Simulation summary

Formula; Space group; System; Theory; Result
PtSTe; P3m1; -; DFT (r2SCAN); "electronic density of states near the Fermi level (within about 0.2 eV) 0.225 states/eV per atom; mean carrier speed at the Fermi energy 4.585 10⁵ m/s"
SnSi4C3Ge2; R3m; -; rev-vdW-DF2; electronic density of states near the Fermi level (within about 0.2 eV) 0.224 states/eV per atom
In3Ga2P3As2; Imm2; +1% isotropic strain within the (001) plane; DFT (PBEsol); "lattice parameter a 4.119 Å; cell parameter along the b axis 4.130 Å; c-axis lattice parameter 28.75 Å; ρ_calc 4.934 g/cm^3; average nearest-neighbor distance ⟨d_NN⟩ 2.484 Å; smallest first-neighbour distance of indium 2.542 Å"
WS2; -; sheet; DFT (LDA); VBM depth below vacuum 5.93 eV